Within r2SCAN, cubic Pt₂ZnAl(331) surface (space group Fm-3m) is found to have a surface energy of 1.31 J/m².

Within r2SCAN, the (10-1) surface plane of triclinic Au₉Ge₂O₈(NO₃) (space group P1) is found to have a surface energy of 0.34 J/m².

Within r2SCAN, the (111) surface of Cu2O (space group Pn-3m) is found to have a surface energy of 0.83 J/m².

hexagonal CsNdO₂(0001) surface (space group P6₃/mmc) (alt. termination) was studied in r2SCAN (remark: may be polar), where its surface energy equals 1.56 J/m².

Within PBEsol, the (001) surface of TaNi6Ga (space group P4/mmm) (no spin) is found to have a surface energy of 2.39 J/m².

tetragonal ScZn₈Si₇Sb₁₆(103) surface (space group I-4) was studied in r2SCAN, where its surface energy equals 0.58 J/m².

Within r2SCAN+rVV10, orthorhombic Tl₂PbSb(110) surface (space group Pbcm) is found to have a surface energy of 0.42 J/m².

Within r2SCAN+rVV10, orthorhombic K₃Hg₈In₃(112) surface (space group Immm) is found to have a surface energy of 0.49 J/m².

Within r2SCAN, cubic PtAsP(100) surface (space group P2₁3) is found to have a surface energy of 1.39 J/m².

monoclinic Bi₄Sb₃Te(10-1) surface (space group Pm) was studied in r2SCAN+rVV10, where its surface energy equals 0.36 J/m².

monoclinic CaGe(PO₄)₂(311) surface (space group C2/c) was studied in r2SCAN, where its surface energy equals 0.71 J/m².

orthorhombic CaPtCu(001) surface (space group Imma) was studied in PBEsol, where its surface energy equals 1.23 J/m².

Within r2SCAN, orthorhombic Y₅Si₄(001) surface (space group Cmce) is found to have a surface energy of 1.14 J/m².

rhombohedral Na₅ICl₄(10-14) surface (space group R-3m) was studied in r2SCAN, where its surface energy equals 0.25 J/m².

tetragonal CuAlSiTe₄(101) surface (space group I-4) was studied in r2SCAN+rVV10 (remark: may be polar), where its surface energy equals 0.61 J/m².

orthorhombic Mn₂Pd₇Au₃(001) surface (space group Fmmm) was studied in r2SCAN, where its surface energy equals 1.59 J/m².